{"compound": "atomic H adsorbed on Si-terminated C54-TiSi2(111) precovered with 10.3 CH3 per nm²", "system": "1.36 nm² cell", "method": "rev-vdW-DF2", "remark": "the surface itself rearranges; the layer rearranges into a lower form than its reference; the layer has a lower arrangement that the search missed; may include a further rebuilding of the surface", "d(H_ads–Si_surf), shortest [Å]": 1.60, "d(H_ads–Ti_surf), shortest [Å]": 1.89}
{"compound": "Si-terminated IrSi(011) (axes b < a < c) with 7.6 Si per nm² preadsorbed plus adsorbed atomic H", "system": "A = 1.57 nm²", "method": "rev-vdW-DF2", "d(H_ads–Si_surf), shortest [Å]": 1.50}
{"compound": "atomic H adsorbed on Si-terminated tetragonal MoSi2(112) precovered with 1.8 C6H6 per nm²", "system": "1.65 nm² cell", "method": "rev-vdW-DF2", "remark": "an adsorbed state may be short-lived", "d(H_ads–Si_surf), shortest [Å]": 1.52}